{"formula": "IrNi2Si", "sg": "Imma", "xc": "r2SCAN", "net magnetic moment μ [μB/atom]": 0.21}
{"formula": "tetragonal BaFe2As2", "sg": "I4/mmm", "xc": "PBE", "mass density [g/cm3]": 6.50, "E_compound − E_competing phases [meV per atom]": -49, "cohesive energy per atom [eV/atom]": 4.11, "electronic DOS g(EF) [per eV per atom]": 0.29}